Calculated properties

crystal; space group; system; functional; calculated minimum direct band gap [eV]
tetragonal Ta2CoIrSi2; P-4m2; -; HLE17; 0.885
tetragonal ordered In0.6Ga0.4As; I-4m2; -; HSE06; 0.578
Ag2CdSnS4; Ama2; -; evGW0@r2SCAN; 0.898
trigonal MgCd2Se3; P3m1; on the lattice of MgCd2S3; HSE06@PBE; 2.245